First-principles data

At the GGA-PBEsol level, AgSb (P21/m) shows an avg. NN distance at the Sb site (13 neighbors) of 3.284 angstrom.